Simulation summary

r2SCAN+rVV10 run on tetragonal Ba7Bi2SbO2 in I4/mmm, No. 139 (remark: metallic, and in good metals electrons carry most of the heat) finished: bulk over shear modulus = 1.96, longitudinal sound speed = 3.24 km/s, transverse sound speed = 1.79 km/s, mean sound speed = 1.99 km/s, Debye temperature = 182 K, minimum lattice thermal conductivity = 0.36 W/(m K)
r2SCAN+rVV10 run on monoclinic C14H16FeN2O6 in P21/c, No. 14 finished: bulk over shear modulus = 2.54, longitudinal sound speed = 4.45 km/s, transverse sound speed = 2.26 km/s, mean sound speed = 2.54 km/s, Debye temperature = 364 K, minimum lattice thermal conductivity = 1.2 W/(m K)
DFT-r2SCAN run on tetragonal Sc5RhZn4 in P4/mmm, No. 123 (remark: metallic, and in good metals electrons carry most of the heat) finished: bulk over shear modulus = 2.01, longitudinal sound speed = 5.30 km/s, transverse sound speed = 2.90 km/s, mean sound speed = 3.23 km/s, Debye temperature = 367 K, minimum lattice thermal conductivity = 0.90 W/(m K)
DFT-r2SCAN run on MgTiCoIr in F-43m (remark: metallic, and in good metals electrons carry most of the heat) finished: bulk over shear modulus = 2.05, longitudinal sound speed = 5.23 km/s, transverse sound speed = 2.84 km/s, mean sound speed = 3.17 km/s, Debye temperature = 392 K, minimum lattice thermal conductivity = 1.0 W/(m K)
DFT-r2SCAN run on EuCoGe3 in I4mm (remark: metallic, and in good metals electrons carry most of the heat) finished: bulk over shear modulus = 1.84, longitudinal sound speed = 4.56 km/s, transverse sound speed = 2.56 km/s, mean sound speed = 2.85 km/s, Debye temperature = 323 K, minimum lattice thermal conductivity = 0.78 W/(m K)
r2SCAN+U run on La2CoHfO6 in P21/c finished: bulk over shear modulus = 2.42, longitudinal sound speed = 5.67 km/s, transverse sound speed = 2.93 km/s, mean sound speed = 3.28 km/s, Debye temperature = 412 K, minimum lattice thermal conductivity = 1.1 W/(m K)
DFT-r2SCAN run on hexagonal HfTiCSe in P63mc, No. 186 (remark: metallic, and in good metals electrons carry most of the heat) finished: bulk over shear modulus = 1.39, longitudinal sound speed = 6.03 km/s, transverse sound speed = 3.65 km/s, mean sound speed = 4.04 km/s, Debye temperature = 491 K, minimum lattice thermal conductivity = 1.2 W/(m K)
DFT-r2SCAN run on γ-Li2BeSiO4 finished: bulk over shear modulus = 1.65, longitudinal sound speed = 8.86 km/s, transverse sound speed = 5.13 km/s, mean sound speed = 5.69 km/s, Debye temperature = 815 K, minimum lattice thermal conductivity = 2.5 W/(m K)